Simulation summary

Within r²SCAN+rVV10, hexagonal Nb3Te4 (#176) is found to have a formation energy of -0.56 eV per atom. tetragonal SnAlAgSe4 (#82) was studied in DFT (r2SCAN), where its formation energy equals -0.60 eV per atom. LaGe (Pnma) was studied in DFT (r2SCAN), where its formation energy equals -0.93 eV per atom. monoclinic Bi2Pr3Te (#15) was studied in r²SCAN+rVV10, where its formation energy equals -1.41 eV per atom.